Computed values

Hf2Ni9As in P4/mmm by r2SCAN meta-GGA -> volume 12.1 Å^3/atom
ErWO4Cl in C2/m by r2SCAN meta-GGA -> volume 17.0 Å^3/atom
Th₃As₂N₂ in C2/m by r2SCAN meta-GGA -> volume 22.6 Å^3/atom
LiTl₃U₃Se₈ in R3̄m by r2SCAN+rVV10 -> volume 30.0 Å^3/atom